Calculated properties

When the gas-phase reaction Ru(dmpd)2 + H2 → Ru(dmpd)H + Hdmpd (dmpd: 2,4-dimethylpentadienyl) is calculated with ωB97M(2)//PBE0-D3(BJ) (remark: not checked against measurements; the saddle lies below the separated products; oxidative addition wasn't searched), the one-step enthalpic barrier at 298 K, measured from the isolated reactants is 118.7 kJ mol⁻¹.

We ran r²SCAN+rVV10 on wurtzite AlN with B on 4.17% of the cation sites ((0001) film at -3% biaxial strain, one quasi-random Al46B2N48 cell, single domain) (remark: not checked against measurements) and found that its second-order elastic constant C11 is 479 GPa, its second-order elastic constant C12 is 191 GPa, its second-order elastic constant C13 is 115 GPa, its second-order elastic constant C33 is 480 GPa and its second-order elastic constant C44 is 112 GPa.

When a (010)-oriented freestanding β-Ga₂O₃ (C2/m) film 10 cation layers thick (planes indexed using lattice constants 12.2, 3.0, 5.8 Å, after adsorption of 10 H₂O on each face of the 69 Å² cell) is calculated with r²SCAN on r²SCAN+rVV10 geometries (remark: the same calculation in r2SCAN+rVV10 missed its lab check), the specific surface energy (mean of both faces, relative to the crystal and free H2O at 0 K) is -0.98 J/m² and the binding energy per adsorbed H₂O relative to the pristine film (negative for favorable binding) is -1.081 eV.

When gaseous Me2S2 (name: dimethyl disulfide) is calculated with binary-encounter-Bethe (BEB) theory on Hartree-Fock orbitals with an ωB97M-V threshold, the maximum of the total ionization cross section σ_ion(E) for electron collisions is 13.1 Å².

When the aqueous cleavage of the Ga-P bond of Ga(OH)2(H2O)-PH2 (a cluster model of GaP) by acid hydrolysis with H3O⁺ (2 further explicit waters, etchant at 1 mol/L, hydrolysis) is calculated with ωB97M-V/C-PCM//B3LYP-D4 (remark: this method missed its lab check; a structure keeps a stray imaginary mode; includes the metal's uptake of water; the metal may hold too few waters), the ΔG(separated reactants → intermediate) at 25 °C (bond intact, no new groups on the metal other than aqua ligands) is -15.8 kJ mol⁻¹.

We ran RPBE + harmonic transition-state theory on rescaled rev-vdW-DF2 geometries and vibrations on outward migration of atomic oxygen at the aluminum-terminated (100) surface of RuAl (O coverage 1.4 nm⁻², lowest-energy subsurface site (depth ≤ 2.15 Å) → lowest-energy adsorption site) (remark: not checked against measurements) and found that its log₁₀(k/s⁻¹) at 200 °C is 10.0, its log₁₀(k/s⁻¹) at 300 °C is 10.6 and its log₁₀(k/s⁻¹) at 400 °C is 10.9.

When the gas-phase electron-impact dissociative ionization e + VO(OH)₂ → VO(OH)⁺ + OH + 2e is calculated with PBE0-D3(BJ)//ωB97X-D3(BJ) (remark: not checked against measurements), the thermochemical threshold at 0 K is 12.71 eV.

We ran detailed balance with unit sticking on rev-vdW-DF2 on cyclo[CH(SiCl3)CHCHCHCH] adsorbed on Sc/Si-terminated ScSi(010) (axes c < a < b) (remark: this method missed its lab check on binding energies; some starts fell apart, so it may be short-lived) and found that its common logarithm of the desorption rate coefficient k_des in s⁻¹ at 200 °C is -2.5, its common logarithm of the desorption rate coefficient k_des in s⁻¹ at 300 °C is 1.0 and its common logarithm of the desorption rate coefficient k_des in s⁻¹ at 400 °C is 3.5.

When the removal of one surface atom as SiO(g) on Si0.5Ge0.5(100)-(2×1), with one H on each dimer atom, after adsorbing 1.6 O per nm² (1.23 nm² cell) is calculated with HSE06//r²SCAN+rVV10 (remark: not checked against measurements; a rebuilt layer, which a real surface needn't reach; an upper bound; one random arrangement of the alloy), the E_removal (easiest site found, any ligands from the surface) is 4.45 eV.

We ran RPBE on tetragonal YC2 in I4/mmm (remark: not checked against measurements) and found that its ballistic conductance per unit area across the (001) plane is 0.813 ×10¹⁵ S/m², its ballistic conductance per unit area across the (100) plane is 0.651 ×10¹⁵ S/m², its ballistic conductance per unit area across the (110) plane is 0.601 ×10¹⁵ S/m², its ballistic conductance per unit area across the (101) plane is 0.702 ×10¹⁵ S/m², its ballistic conductance per unit area across the (111) plane is 0.642 ×10¹⁵ S/m² and its orientation-averaged ballistic conductance per unit area is 0.698 ×10¹⁵ S/m².

We ran HSE06+rVV10 on r²SCAN+rVV10 geometries on one Ta atom on free-standing monolayer h-BN with a single B vacancy, at 6% biaxial tension (remark: not checked against measurements) and found that its out-of-plane migration barrier through the layer from the landing site is 0.01 eV.

We ran ωB97M-V//PBE0-D3(BJ) on the gas-phase reaction AlHI2 → AlI2 + H (remark: not checked against measurements) and found that its 298 K enthalpy of reaction is 337.9 kJ mol⁻¹.